amorphous oxide of In and Zn in the atomic ratio 1:5, Zn atom (bonded to 4 O; 3.97 Å from the defect) at an O vacancy (charge 0; the missing O was bonded to 4 Zn; nearest metals Zn at 1.6 Å, Zn at 1.8 Å, Zn at 1.8 Å, Zn at 2.2 Å and Zn at 2.7 Å) by r2SCAN (remark: such values missed their lab check; a learned potential made the glass; it may ionize in a larger cell) -> quadrupole coupling C_Q of ⁶⁷Zn -19.5 MHz, field-gradient asymmetry η 0.69
In-Ga-Zn oxide (amorphous, 3:2:1 metal atomic ratio), Zn atom (bonded to 6 O; to 5 O without the defect; 2.61 Å from the defect) at interstitial H (charge -1; as a hydroxyl; nearest metals Zn at 2.4 Å, Zn at 2.6 Å, Ga at 2.7 Å, In at 2.7 Å and In at 3.0 Å) by r2SCAN (remark: such values missed their lab check; a learned potential made the glass; metals trap two of the electrons, and in HSE06 such forms are almost never as stable as charge +1; includes a lasting rearrangement of the glass) -> quadrupole coupling C_Q of ⁶⁷Zn -5.0 MHz, field-gradient asymmetry η 0.86
amorphous oxide of Ga and Zn in the atomic ratio 1:5, Zn atom (bonded to 4 O; 2.88 Å from the defect) at interstitial H (charge -1; as a hydroxyl; nearest metals Zn at 2.5 Å, Zn at 2.5 Å, Zn at 2.6 Å, Zn at 2.6 Å and Zn at 2.9 Å) by HSE06 on r2SCAN geometries (remark: such values missed their lab check; a learned potential made the glass; it may ionize in a larger cell; metals trap two of the electrons, and in HSE06 such forms are almost never as stable as charge +1; includes a lasting rearrangement of the glass) -> quadrupole coupling C_Q of ⁶⁷Zn -8.0 MHz
amorphous oxide of In and Zn in the atomic ratio 5:1, Zn atom (bonded to 4 O; 3.96 Å from the defect) at an O vacancy holding two H (charge 0; as two H on metals; the missing O was bonded to 3 In; nearest metals In at 2.0 Å, In at 2.3 Å, In at 2.5 Å, Zn at 2.9 Å and In at 3.4 Å) by HSE06 on r2SCAN geometries (remark: such values missed their lab check; a learned potential made the glass) -> quadrupole coupling C_Q of ⁶⁷Zn 21.6 MHz